{"compound": "Au₂SnSb", "space_group": "No. 166", "system": "(112̄0) biaxial strain, ε = -0.75%", "method": "HSE12s", "cell volume per atom [Å³/atom]": 23}
{"compound": "PdAlSn", "space_group": "No. 216", "method": "DFT-LDA", "cell volume per atom [Å³/atom]": 19}
{"compound": "K₂SiCl₆", "space_group": "No. 225", "method": "DFT (r2SCAN)", "cell volume per atom [Å³/atom]": 25}
{"compound": "Na2Pt", "space_group": "Fm-3m", "method": "PET-MAD-S 1.6+D3(BJ) (machine-learned potential)", "cell volume per atom [Å³/atom]": 25}
{"compound": "AuC₄N₃", "space_group": "No. 46", "method": "PET-OMAD-S+D3(BJ) (machine-learned potential)", "remark": "doubtful: it relaxed to a cell whose proportions differ from the given one's by over 8%", "cell volume per atom [Å³/atom]": 15}
{"compound": "InAl₄PAs₄", "space_group": "No. 8", "method": "PET-OMAD-S (machine-learned potential)", "cell volume per atom [Å³/atom]": 23}
{"compound": "YZnGa5", "space_group": "P4/mmm", "method": "DFT (r2SCAN)", "cell volume per atom [Å³/atom]": 19}
{"compound": "CsPN2", "space_group": "Fd-3m", "method": "hybrid DFT (HSE06)", "cell volume per atom [Å³/atom]": 14}
{"compound": "Pb2AsI", "space_group": "R3m", "method": "DFT (PBEsol)", "cell volume per atom [Å³/atom]": 32}
{"compound": "GaAl₂NP₂", "space_group": "No. 44", "system": "external pressure of 1.5 GPa", "method": "DFT (PBEsol)", "cell volume per atom [Å³/atom]": 16}
{"compound": "Li7TaO6", "space_group": "R3", "system": "-1.2% biaxial strain in the (0001) plane", "method": "DFT (PBEsol)", "cell volume per atom [Å³/atom]": 9}
{"compound": "ScAlN₂", "space_group": "No. 115", "system": "(001) biaxial strain, ε = +2%", "method": "SCAN", "cell volume per atom [Å³/atom]": 13}